Simulation summary

DFT-PBEsol gives Ni2Pd7Te [C2/m] a formation energy of -0.1 eV/atom. r2SCAN+rVV10 gives TiGe3N5 [Pnma] a formation energy of -0.5 eV/atom. DFT-r2SCAN predicts that fcc Y [Fm-3m] has a formation energy of 0.1 eV/atom. r2SCAN+U gives Gd2Ni2O5 [Pbam] a formation energy of -2.5 eV/atom. DFT-r2SCAN gives Cs$_{3}$MgInSn$_{3}$ [P2$_{1}$/m] (NM calculation) a formation energy of -0.3 eV/atom. DFT-r2SCAN predicts that ZnBe3Mo4N8 [Pm] has a formation energy of -0.8 eV/atom. r2SCAN+rVV10 gives AlSnTaO$_{6}$ [P321] a formation energy of -2.8 eV/atom. r2SCAN+rVV10 predicts that CsFeSe$_{2}$ [C2/c] has a formation energy of -0.9 eV/atom. r2SCAN+U gives Mn$_{2}$Fe$_{3}$F$_{13}$ [Cmmm] a formation energy of -2.7 eV/atom. DFT-r2SCAN gives Fe$_{2}$Al$_{7}$Si$_{2}$ [P2$_{1}$/c] a formation energy of -0.1 eV/atom. DFT-r2SCAN predicts that SrMoSiO$_{6}$ [P2/c] (NM calculation) has a formation energy of -2.8 eV/atom. r2SCAN+rVV10 gives CoHf$_{2}$Se$_{6}$ [R-3m] a formation energy of -1.0 eV/atom. r2SCAN+U gives YPtCrO$_{5}$ [P2$_{1}$/c] a formation energy of -2.3 eV/atom. r2SCAN+U gives Fe$_{2}$F$_{7}$ [R-3] a formation energy of -2.3 eV/atom. r2SCAN+rVV10 gives Tl$_{2}$HgCd$_{3}$Te$_{5}$ [Cm] a formation energy of -0.4 eV/atom. r2SCAN+rVV10 gives Sn$_{2}$SiO$_{6}$ [P2$_{1}$/c] a formation energy of -2.2 eV/atom.